DFT results

| Formula | System | Functional | Remark | Result |
|---|---|---|---|---|
| breakup of surface-bound B2 into 2 adsorbed B on CoSi₂(111) terminated by Si | - | harmonic transition-state theory on RPBE//rev-vdW-DF2 | the saddle has no imaginary mode on a rigid slab; the barrier may be too low, as DFT didn't follow the whole path | log10 of the forward rate constant in s⁻¹ (200 °C) -3.5; log10 of the forward rate constant in s⁻¹ (300 °C) -0.6; log10 of the forward rate constant in s⁻¹ (400 °C) 1.4; log10 of the backward rate constant in s⁻¹ (300 °C, per site at unit coverages) 3.3 |
| the aqueous cleavage of the Si-Si bond of Si(SiH3)(CH3)(OH)-SiH3 (a cluster model of silicon with carbon) by water | 3 further explicit waters, in pure water, direct path with no adduct | ωB97M-V/SMD//B3LYP-D4 | this method missed its lab check | gas-phase electronic part of the Gibbs energy barrier at 25 °C 122.5 kJ/mol; continuum solvation part of the Gibbs energy barrier at 25 °C -66.0 kJ/mol; zero-point part of the Gibbs energy barrier at 25 °C 3.8 kJ/mol; thermal enthalpy part of the Gibbs energy barrier at 25 °C -2.2 kJ/mol; entropic (-TΔS) part of the Gibbs energy barrier at 25 °C 47.9 kJ/mol |
| pristine W(110) | reaction C2H5S* → C2H4 + SH* at a full inhibitor layer of diethyl sulfide (bound by Et2S → C2H5S* + C2H5*; 2.7 per nm²), in-plane cell area 1.48 nm² | transition-state theory on rev-vdW-DF2//r²SCAN+rVV10 | r2SCAN+rVV10 missed its lab check on layers' densities and losses; a higher saddle may lie on the way; with estimated vibrations | log10 of the rate constant of the forward reaction in s⁻¹ (250 °C) 0.4 |
| baddeleyite-type hafnium(IV) oxide | Hf-site Ru, total magnetic moment 0 μB for q = -2 and 1 μB for q = -3 | DD-r²SCAN | a lower electronic state was found; one charge is never the lowest (negative U); the host also self-traps holes; such values missed their lab check | vertical emission energy if radiative (hole capture at charge -3) 2.97 eV |
| the reaction 2 RuCl4(g) + 7 SiH4(g) → Ru2Si3(s) + 4 SiCl2(g) + 14 H2(g) | - | ωB97M-V with measured sublimation enthalpies and rev-vdW-DF2's formation energy of the solid | this method missed its lab check | reaction enthalpy at 298 K -10.05 eV |
| MoOCl₂⁻(g) → MoCl₂⁻(g) + O(g) | - | ωB97M-V//ωB97X-D3(BJ) | not checked against measurements | dissociation energy at 0 K 6.37 eV |
| the reaction CoCp2(g) + 13/4 Al(C2H5)3(g) → CoAl(s) + 9/4 Al(C2H5)2Cp(g) + 11/8 C2H4(g) + 13/4 C2H6(g) | - | r²SCAN+rVV10//rev-vdW-DF2 | this method missed its lab check, putting depositions too far uphill | electronic reaction energy -2.80 eV; reaction free energy with each gas at 1 bar (200 °C) -4.07 eV; reaction free energy with each gas at 1 bar (300 °C) -4.34 eV; reaction free energy with each gas at 1 bar (400 °C) -4.59 eV |
| otherwise clean Si(001)-(2×1) surface | reaction SiCl3* → SiCl2* + Cl* (decomposition of an adsorbed fragment; the group's Cl moves to a surface Si atom that is two bonds from its site, and its Si atom bonds to a surface Si atom that is two bonds from its site) at the two atoms of one dimer (Si-SiCl3 and Si-Cl), in-plane supercell area 2.36 nm² | RPBE//r²SCAN+rVV10 | not checked against measurements | reaction energy (to the product, at the best site found) -0.60 eV |